## rhombohedral GaAlAsSb (R3m, No. 160), -1% uniaxial strain along [0001]
DFT-PBEsol results
remark: without LO-TO splitting
highest zone-center phonon: 324 cm-1

## monoclinic InGa5N6 (Cm, No. 8)
DFT-PBEsol results
electron effective mass: 0.14 m_e

## monoclinic LiNa7O4 (C2/m, No. 12)
DFT-PBEsol results
electron effective mass: 0.32 m_e

## hexagonal AgInPb2 (P-6m2, No. 187)
MACE-MPA-0 (machine-learned potential) results
lowest optical phonon at the zone centre (negative if imaginary): 28.75 cm⁻¹

## orthorhombic CuGaCd (Pmmm, No. 47)
PET-OMAD-S (machine-learned potential) results
bulk modulus: 78 GPa

## trigonal lanthanum scandate (LaScO3) (P3m1, No. 156)
PW91+U results
electron effective mass: 1.06 m_e

## orthorhombic KTiOSe (Pmm2, No. 25)
LAK results
largest spin moment on one atom: 0.859 μB

## tetragonal Sr2CaTi3O9 (P4/mmm, No. 123)
AM05 results
electron effective mass: 0.52 m_e

## Sr2HfZrO6 (P4/m)
HSE06@PBE results
computed smallest direct gap: 5.504 eV

## monoclinic IrNi3Ge2Si2 (Pm, No. 6), +2% biaxial strain in the (001) plane
DFT-PBE results
volume: 13.9 Å³/atom

## hexagonal CoRu (P63/mmc, No. 194)
BLYP results
remark: doubtful
mean Fermi velocity: 3.030 10⁵ m/s

## Ti3S5Te, 2D form
DFT-PBE results
remark: doubtful
work function: 5.32 eV

## rhombohedral Mg2AsI (R3m, No. 160), on the lattice of Mg2AsBr
PET-OMat-S+D3(BJ) (machine-learned potential) results
remark: without LO-TO splitting
highest zone-center phonon: 363 cm-1

## monoclinic Ge4P2BrI (Cm, No. 8)
DFT-PBEsol results
remark: doubtful
density of states within about 0.2 eV of the Fermi level: 0.046 states/eV per atom

## cubic Rb2Mn2O3 (I213, No. 199)
PBE+U results
largest spin moment on one atom: 4.450 μB

## cubic boron nitride (BN) (F-43m, No. 216), -1% biaxial strain in the (001) plane
PBE+D4 results
static dielectric constant: 6.8
measured: unstrained BN (cubic, F-43m): static permittivity = 7.1 (300 K, IR reflectivity)

## NaYbSe2 (R-3m), -3% uniaxial strain along [1-100]
DFT-PBE results
mean transverse strain: 0.767 %

## TaNb2VN4 (R3m)
PET-OMat-S (machine-learned potential) results
remark: without LO-TO splitting
highest zone-center phonon: 577 cm-1

## In3GaPAs3 (Pmm2), +0.75% uniaxial strain along [100]
PET-OMat-S (machine-learned potential) results
volume: 27.5 Å³/atom

## HfZrTi2O8 (Pm)
DFT-r2SCAN results
computed smallest direct gap: 3.874 eV

## hexagonal WMoSe4 (P-6m2, No. 187), -1% biaxial strain in the (0001) plane
GFN1-xTB (tight binding) results
remark: doubtful: it relaxed to a cell whose proportions differ from the given one's by over 8%
energy relative to the unstrained cell: 2.158 meV/atom
mean in-plane stress, positive in tension: -1.823 GPa

## CoAu2Cu (C2/m), +2% biaxial strain in the (100) plane, other dimensions held
DFT-PBEsol results
mean distance to the nearest neighbour: 2.676 Å
shortest distance from Cu to its first shell of neighbours: 2.675 Å
longest distance from Cu to its first shell of neighbours: 2.862 Å

## tetragonal Li4ZrTiSi2O10 (P4mm, No. 99), +1.2% biaxial strain in the (001) plane
rigid-ion Morse (force field) results
energy relative to the unstrained cell: 3.067 meV/atom
mean in-plane stress, positive in tension: 3.901 GPa

## V3SSe2Te3, 2D form, on the lattice of Pt3SSe2Te3
DFT-PBEsol results
computed band gap: 0.00 eV